InGaSeTe (R3m, No. 160), 2D sheet, 2 monolayers
functional: PBE+D3(BJ)
remark: doubtful
ionization energy: 4.79 eV

MoSSe (Cm), sheet, 1 layer
functional: rSCAN
remark: doubtful
ionization energy: 5.70 eV

alpha-cristobalite SiO₂ (001) surface (P4₁2₁2, No. 92), thickness t = 8.6 Å
functional: PBE
ionization energy: 7.91 eV
lab value: SiO2 (amorphous): ionisation energy = 9.4 eV

HfSnO₄ (100) surface (Cmmm, No. 65), thickness t = 10.1 Å
functional: LDA
ionization energy: 7.54 eV